Computed values

RPBE predicts that an interstitial H solute at the [001] Σ5 (310) symmetric tilt grain boundary in C1 NiSi$_{2}$ (1 solute atom per 0.92 nm²) (remark: not checked against measurements) has an interstitial segregation energy from bulk NiSi$_{2}$ at the lowest-energy segregation site (negative if exothermic) of -1.08 eV.
RPBE predicts that interstitial N at the metastable form of the coincidence interface of Si-terminated NiSi2(111) with N-terminated TiN(111) (one solute per 0.88 nm² of interface, lattice-matched at 7:12 surface cells with a 10.9° twist, mismatch strain of -2.8% and -2.8% taken up by TiN) (remark: not checked against measurements; an idealized interface, with no sites tried inside the TiN; the clean interface may be only metastable) has an interstitial segregation energy from bulk NiSi$_{2}$ at the lowest-energy segregation site (negative if exothermic) of -1.54 eV.